DFT results

r2SCAN+rVV10 predicts that C8H20Br2N2 [P21/c] has a number of electrons in occupied 2p states per C atom of 3.0, an occupied C 2p band centre relative to the VBM of -5.66 eV, a number of electrons in occupied 1s states per H atom of 0.6, an occupied H 1s band centre relative to the VBM of -5.63 eV, a number of electrons in occupied 2p states per N atom of 2.4 and an occupied N 2p band centre relative to the VBM of -6.48 eV. r²SCAN gives the nickel platinum boride Ni8PtB2 [C2/m] a number of electrons in occupied 3d states per Ni atom of 8.8, a nickel 3d band centre (filled states only, Fermi level at zero) of -1.95 eV, a number of electrons in occupied 5d states per Pt atom of 9.0, a platinum 5d band centre (filled states only, Fermi level at zero) of -4.01 eV, a number of electrons in occupied 2p states per B atom of 2.8 and a boron 2p band centre (filled states only, Fermi level at zero) of -4.74 eV. r²SCAN predicts that copper cadmium germanium selenide [Pc] has a number of electrons in occupied 3d states per Cu atom of 9.8, an occupied Cu 3d band centre relative to the VBM of -1.93 eV, a number of electrons in occupied 4d states per Cd atom of 10, an occupied Cd 4d band centre relative to the VBM of -9.01 eV, a number of electrons in occupied 4s states per Ge atom of 1.4 and an occupied Ge 4s band centre relative to the VBM of -10.14 eV. r²SCAN predicts that the potassium thallium platinum fluoride KTlPtF6 [P-31c] has a number of electrons in occupied 5d states per Pt atom of 7.4, an occupied Pt 5d band centre relative to the VBM of -3.35 eV, a number of electrons in occupied 2p states per F atom of 5.6 and an occupied F 2p band centre relative to the VBM of -3.65 eV. r2SCAN+rVV10 gives C9H4FeN2O4 [P21/c] a number of electrons in occupied 2p states per N atom of 3.2, an occupied N 2p band centre relative to the VBM of -6.61 eV, a number of electrons in occupied 1s states per H atom of 0.5 and an occupied H 1s band centre relative to the VBM of -8.14 eV. r²SCAN gives perovskite LaO3Pd a number of electrons in occupied 2p states per O atom of 4.8 and an oxygen 2p band centre (filled states only, Fermi level at zero) of -3.79 eV. r2SCAN+U predicts that the calcium lanthanum iron oxide CaLaFeO4 [C2221] has a number of electrons in occupied 5d states per La atom of 1.2, an occupied La 5d band centre relative to the VBM of -3.01 eV, a number of electrons in occupied 4f states per La atom of 0.2, an occupied La 4f band centre relative to the VBM of -2.14 eV, a number of electrons in occupied 3d states per Fe atom of 5.7 and an occupied Fe 3d band centre relative to the VBM of -5.57 eV. r²SCAN gives the Y-Fe-Al compound YFe2Al10 [Cmcm] a number of electrons in occupied 4d states per Y atom of 2.3, an yttrium 4d band centre (filled states only, Fermi level at zero) of -2.60 eV, a number of electrons in occupied 3d states per Fe atom of 7.2, an iron 3d band centre (filled states only, Fermi level at zero) of -1.58 eV, a number of electrons in occupied 3p states per Al atom of 2.2 and an aluminum 3p band centre (filled states only, Fermi level at zero) of -4.02 eV.